HfSiO$_4$ in I4$_1$/amd, complex of a nitrogen substitutional on oxygen and a fluorine substitutional on oxygen, charge -1, spin 1/2, about Cs symmetry, nucleus: F with 2 Hf at 2.04 to 2.29 Å, part of the defect, 2.57 Å from the atom with the most spin by PBEsol on HSE06 geometries (remark: this charge is never the stable one; in a test radical the isotropic part was over 25% off the all-electron value) -> isotropic part of the fluorine-19 hyperfine coupling -2.98 MHz, ¹⁹F axial hyperfine parameter (A∥ − a$_{iso}$)/2 0.93 MHz
LaF3(0001), ligand transfer F* + Zn(C2H5)2 → C2H5* + ZnF(C2H5), which hands C2H5 to a top La atom (originally bonded to 9 F), 1.33 nm² cell by transition-state theory on RPBE//r2SCAN+rVV10 (remark: r2SCAN+rVV10 missed its lab check on barriers; a lower path may exist; the barrier may be largely the molecule's release from another site; the products lie above the transition state) -> log10(rate/s⁻¹) per free site, from the gas at 1 Torr and 150 °C -23.4, log10(rate/s⁻¹) per free site, from the gas at 1 Torr and 250 °C -18.8, log10(rate/s⁻¹) per free site, from the gas at 1 Torr and 350 °C -15.7
rearranged form of amorphous Al2O3 with OH, then modified (OH replaced by F: 5.4 per nm²), recoil ejection of AlF from the surface, kick along the outward normal to the group AlF as a whole, which has 2 Al-O and 2 Al-F bonds to the surface and whose Al lies 1.39 Å below the highest atom, 1.11 nm² cell at 0 K by r2SCAN meta-GGA (remark: a learned potential made the glass; on a coarse k-mesh that may miss the band edges) -> theoretical VBM–CBM gap of the slab before the recoil kick 4.40 eV
alpha-quartz SiO2 in P3221, C on O's site next to interstitial Li, net spin 1 μB at charge +2 and 2 μB at charge +1, in a metastable form at charge +2 by HISS (remark: one charge is never the lowest (negative U); it has rearranged away from the named sites; the pair isn't bound at some charges) -> total mass-weighted distortion ΔQ (+2/+1) 5.77 amu^½ Å, maximum displacement of any atom between the q = +2 and q = +1 geometries 1.75 angstrom